Simulation summary

* calcium yttrium sulfide CaYS₂ (No. 166): DFT-r2SCAN enthalpy of formation -2.35 eV/atom
* Rh-Cu-Zn compound Rh₂CuZn₃ (No. 65): DFT-r2SCAN enthalpy of formation -0.40 eV/atom
* sodium strontium indium fluoride NaSrInF₆ (No. 163): DFT-r2SCAN enthalpy of formation -3.33 eV/atom
* NaGeO(PO₄) (No. 15): DFT-r2SCAN enthalpy of formation -2.19 eV/atom
* scandium ruthenium rhodium silicide ScRuRhSi (No. 216): DFT-r2SCAN enthalpy of formation -0.94 eV/atom
* europium rhodium silicide EuRh₆Si₄ (No. 187): DFT-r2SCAN enthalpy of formation -0.97 eV/atom
* AgHg2AlS4 (I-42m): DFT-r2SCAN enthalpy of formation -0.55 eV/atom
* K3BSe3 (C2/c): r²SCAN+rVV10 enthalpy of formation -1.07 eV/atom
* Rb₂ScTe₃O₁₂ (No. 166): DFT-r2SCAN enthalpy of formation -1.61 eV/atom
* Ti-Rh-Ir compound Ti₂Rh₉Ir (No. 123): DFT-r2SCAN enthalpy of formation -0.45 eV/atom
* zinc iron vanadium oxide Zn₂FeV₃O₁₁ (No. 2): r²SCAN+U enthalpy of formation -2.12 eV/atom
* CaPdUO6 (P-31c): DFT-r2SCAN enthalpy of formation -2.39 eV/atom